DFT results

Formula, System, Method, Remark, Quadrupole coupling C_Q of ¹⁷O [MHz]
low-density non-crystalline InGaZnO4 (mass density 4.75 g/cm³), "O atom (bonded to 1 In, 1 Ga and 1 Zn; to 2 In, 1 Ga and 1 Zn without the defect; 3.53 Å from the defect) at an O vacancy holding two H (charge 0; as two H on metals; the missing O was bonded to 2 In and 1 Zn; nearest metals In at 2.1 Å, In at 2.5 Å, Zn at 2.5 Å, Zn at 2.6 Å and Zn at 3.7 Å)", HSE06 on r2SCAN geometries, such values missed their lab check; a learned potential made the glass, 4.50